Computed values

Within ωB97M-V//PBE0-D3(BJ) in PySCF, the gas-phase reaction Al(iPr-amd)Cl2 → Al(CH3)Cl2 + CH3CH(CH3)NCNCH(CH3)CH3 (iPr-amd: N,N'-diisopropylacetamidinate) (remark: not checked against measurements) is found to have a molar enthalpy of reaction at 298 K of 287.4 kJ mol⁻¹. the gas-phase abstraction SiBr4 + SiH3 → SiBr3 + SiH3Br was studied in PW6B95-D3(BJ)//ωB97X-D3(BJ), where its enthalpy change from reactants to products at 298 K equals -24.2 kJ mol⁻¹. the gas-phase reaction BCl2(NHtBu) → BCl2(NH2) + Me2C=CH2 was studied in ωB97M-V//PBE0-D3(BJ) (remark: not checked against measurements), where its reaction enthalpy change, ΔH_rxn (298 K) equals 63.6 kJ mol⁻¹, its Gibbs free energy change of the reaction at 298 K and 1 bar equals 10 kJ mol⁻¹, its Gibbs free energy change of the reaction at 500 K and 1 bar equals -28 kJ mol⁻¹ and its Gibbs free energy change of the reaction at 700 K and 1 bar equals -65 kJ mol⁻¹. Within PBE0-D3(BJ), the gas-phase reaction SeH(NHMe) → Se + MeNH2 (remark: not checked against measurements) is found to have a reaction enthalpy change, ΔH_rxn (298 K) of 125.5 kJ mol⁻¹ and an entropy change of the reaction at 298 K and 1 bar of 119 J/(mol K). gas-phase ligand exchange between TiBr4 and Al(C2H5)3 to form Ti(C2H5)Br3 and Al(C2H5)2Br was studied in PW6B95-D3(BJ)//ωB97X-D3(BJ) (remark: not checked against measurements), where its enthalpy change from reactants to products at 298 K equals -29.1 kJ mol⁻¹. Within ωB97M-V//PBE0-D3(BJ), the gas-phase reaction SiEt(NMe2)3 → SiH(NMe2)3 + C2H4 (remark: not checked against measurements) is found to have a reaction enthalpy change, ΔH_rxn (298 K) of 130.1 kJ mol⁻¹, a Gibbs free energy change of the reaction at 298 K and 1 bar of 83 kJ mol⁻¹, a Gibbs free energy change of the reaction at 500 K and 1 bar of 51 kJ mol⁻¹ and a Gibbs free energy change of the reaction at 700 K and 1 bar of 19 kJ mol⁻¹. Within r2SCAN-D4//ωB97X-D3(BJ), the gas-phase reaction Si(CH3)3(OCH3) + cyclo[OSiH2OSiH2OSiH2] → Si(CH3)3(OSiH2OSiH2OSiH2OCH3) (second reactant: a molecular model of a siloxane ring of three Si; surface modeled: silica) (remark: not checked against measurements) is found to have an enthalpy change from reactants to products at 298 K of -43.7 kJ mol⁻¹. the gas-phase oxidative addition IrCp(CO) + CH3OH → IrH(CH3O)Cp(CO) was studied in ωB97M-V//ωB97X-D3(BJ) (remark: this method missed its lab check on transition metals' reaction enthalpies; strong spin-orbit coupling is left out), where its enthalpy change from reactants to products at 298 K equals -133.7 kJ mol⁻¹, its Gibbs free energy of reaction at 100 °C and 1 bar equals -64.6 kJ mol⁻¹, its Gibbs free energy of reaction at 200 °C and 1 bar equals -45.7 kJ mol⁻¹, its Gibbs free energy of reaction at 300 °C and 1 bar equals -26.9 kJ mol⁻¹ and its Gibbs free energy of reaction at 400 °C and 1 bar equals -8.2 kJ mol⁻¹.